Calculated properties

compound & space group & case & functional & remark & result & observed \\
\hline
TiAl$_2$ & I4$_1$/amd & Hf$_\text{Ti}$ defect, 1-in-8 replacement & TPSS & - & density of states N(E) averaged over approximately E$_F$ ± 0.4 eV 0.432 states/eV per atom & - \\
InAl$_5$As$_6$ & P$\bar{3}$m1 & Si$_\text{As}$ defect (site 2 of 3), 1-in-18 replacement & GGA-PBE & - & density of states N(E) averaged over approximately E$_F$ ± 0.4 eV 0.328 states/eV per atom & - \\
PbSnS$_2$ & Amm2 & - & rVV10 & - & calculated electronic band gap 0.5 eV & PbSnS2 (Pnma): optical gap 1.05 eV \\
Cu$_3$TaSeS$_3$ & R3m & - & GGA-PBEsol & - & one-third of the trace of the high-frequency dielectric tensor 6.756; direction-averaged n(0) 2.599 & - \\
Hf$_2$TiSe$_6$ & C2/m & freestanding sheet, 1 monolayer & optB88-vdW & - & valence band maximum below the vacuum level 5.6 eV & - \\
TiAg$_3$ & Pm$\bar{3}$m & (111) slab, 4.7 Å thin film & LDA (VWN) & - & density of states N(E) averaged over approximately E$_F$ ± 0.2 eV 1.292 states/eV per atom; spin polarization near the Fermi level 55.32 %; maximum local spin moment 0.891 μB & - \\
InGaAlN$_3$ & P2$_1$ & (100) slab, 9.8 Å thin film & r2SCAN+D4 & - & CBM depth below vacuum 3.8 eV & - \\
ordered WS$_{1.5}$Se$_{0.5}$ & P3m1 & neutral H$_\text{i}$ defect, 24-atom cell, μ$_i$ = μ$_i$(pure element) & PBE+rVV10L & doubtful: it includes the strain energy of another functional's geometry & formation energy E$_f$ 1.4 eV & - \\